Calculated properties

Q: What does r2SCAN give for Mg₁₄BiSb (P-6m2, No. 187)?
A: The CIE L* is 93, the a* coordinate in CIELAB color space is -2, the b* value is 0.00 and the chroma C* is 2.

Task: estimate the r2SCAN+rVV10 result for SnF4 (Cmmm).
Answer: mh* along a 1.4 mₑ and hole eff. mass (b direction) 22 mₑ

Task: estimate the r2SCAN result for K₃GdGe₃O₈(OH)₂ (Pnma, No. 62).
Answer: mean Bader effective charge QB of K 0.88 e, mean Bader effective charge QB of Gd 2.24 e, mean Bader effective charge QB of Ge 2.43 e, mean Bader effective charge QB of O -1.34 e and mean Bader effective charge QB of H 0.62 e

Task: estimate the r2SCAN+rVV10 result for TlLaSe2 (P63/mmc).
Answer: zz component of the Tl electric-field-gradient tensor in its principal axis system -5.70 ×10²¹ V/m², ηQ(Tl) 0.00, zz component of the La electric-field-gradient tensor in its principal axis system 3.48 ×10²¹ V/m², ηQ(La) 0.00, magnitude of the La quadrupole coupling constant 17.3 MHz and highest La NQR frequency 3.71 MHz